Computed values

AlGeO$_{3}$ in P$\bar{3}$1m, no. 162, at T = 600 K by r2SCAN meta-GGA → lattice component of thermal conductivity (κ$_{l}$) 18 W/(m K), isotope-pure lattice thermal conductivity (LTC) 18 W/(m K), lattice contribution to the thermal conductivity with 100 nm grains 9.9 W/(m K), lattice heat diffusivity 5.6 mm²/s, C$_{V}$ per unit volume 3.18 MJ/(m³ K), anharmonic phonon linewidth as a percentage of phonon frequency (weighted by heat capacity) 1.5
Ti2O(PO4)2 in C2/m, at 300 K by r2SCAN meta-GGA → lattice contribution to the thermal conductivity along a within one grain of size 100 nm 3.0 W/(m K), single-grain lattice thermal conductivity κ$_{l}$ (b axis, 100 nm grain) 6.0 W/(m K), intragrain lattice thermal conductivity along c for a grain size of 100 nm 2.4 W/(m K)
YWN$_{3}$ in R3c, no. 161, at T = 300 K by r2SCAN meta-GGA → κ$_{ph}$ ∥ a 8.3 W/(m K), κ$_{lat}$ (b axis) 8.3 W/(m K), κ$_{lat}$ (c axis) 6.5 W/(m K)
CuScHfSe$_{4}$ in Imma, no. 74 by HSE06+SOC → equilibrium electron-hole pair density of the undoped crystal at 300 K 6.3e+14 cm⁻³, equilibrium electron-hole pair density of the undoped crystal at 600 K 2e+17 cm⁻³, equilibrium electron-hole pair density of the undoped crystal at 900 K 2e+18 cm⁻³
SrCa$_{4}$Te$_{5}$ in I4/mmm, no. 139, at T = 600 K by r2SCAN+rVV10 → 100 × F$_{cubic}$/F$_{harmonic}$ at classical thermal displacements 28, Γ$_{4ph}$ as a percentage of Γ$_{total}$ for heat-carrying phonons 18, percentage contribution of tunneling to thermal conductivity 6
La3Ga5ZrO14 in P321, electrons by HSE06+SOC → largest ratio of power factor to scattering time at 300 K 2.7 ×10¹⁰ W/(m K² s), largest ratio of power factor to scattering time at 600 K 7.5 ×10¹⁰ W/(m K² s), largest ratio of power factor to scattering time at 900 K 13 ×10¹⁰ W/(m K² s)
In$_{7}$GaP$_{8}$ in F$\bar{4}$3m, no. 216 by r2SCAN+rVV10 → square root of the per-axis mean-square displacement (MSD) of In at 298 K 0.101 Å, square root of the per-axis mean-square displacement (MSD) of Ga at 298 K 0.096 Å, square root of the per-axis mean-square displacement (MSD) of P at 298 K 0.094 Å
LiGeTaO$_{5}$ in P2$_{1}$/c, no. 14, at T = 300 K by r2SCAN meta-GGA → 100 × F$_{cubic}$/F$_{harmonic}$ at classical thermal displacements 15, Γ$_{4ph}$ as a percentage of Γ$_{total}$ for heat-carrying phonons 7, percentage contribution of tunneling to thermal conductivity 9